First-principles data

[r2SCAN+rVV10] amorphous SiO2 of low density, one H2O molecule, at one cell's lowest site, centred 2.69 Å from the nearest atom of the undisturbed glass, closest contact H to O 2.11 Å (remark: not checked against measurements; the glass is a bond-switching model): solution energy (from the free gas, negative if bound) = -0.48 eV, zero-point correction to the solution energy = 0.08 eV